Simulation summary

Formula; Symmetry; System; Method; Remark; Result
In5AsP4; I-4; -; r2SCAN+rVV10; -; total magnetic moment per atom 0.00 μB per atom
Rh6Th2H; Fm-3m; -; r²SCAN; -; "theoretical density 12.84 g cm⁻³; formation energy with respect to competing phases -2 meV/atom; cohesion energy 5.91 eV/atom; electronic density of states at the Fermi level N(E_F) 0.77 per eV per atom"
Zn2AsN3; Cmc21; (010) slab; r²SCAN; -; γ_surf 1.41 J/m2
WO3 (tungsten trioxide); P21/c; -; r2SCAN+U; -; B_0 48 GPa
AlFe4Ge; P3m1; -; r2SCAN+rVV10; -; formation energy from the elements -0.06 eV/atom
U7Ba7O24; P1; -; r2SCAN+U; -; "theoretical density 7.53 g cm⁻³; formation energy with respect to competing phases 51 meV/atom"
Mo11Hf6PdO48; Cm; -; r2SCAN+rVV10; -; formation energy from the elements -2.39 eV/atom
Mg2Al7; P-31m; -; GGA-PBEsol; -; "shear modulus μ 30 GPa; elastic modulus 79 GPa"
Hf3Cu2Ge3; Cmcm; -; r2SCAN+rVV10; -; "theoretical density 11.29 g cm⁻³; formation energy with respect to competing phases 26 meV/atom; cohesion energy 5.65 eV/atom; electronic density of states at the Fermi level N(E_F) 0.43 per eV per atom"
BaLa8CoSi6O26; P3; -; r2SCAN+U; the magnetic order is undecided; total magnetic moment per atom 0.07 μB per atom
Pt2Te; Pnma; -; r²SCAN; -; V/N 20.1 Å^3/atom
Nd3B2N4; Immm; -; r²SCAN; -; "shear modulus μ 95 GPa; elastic modulus 238 GPa"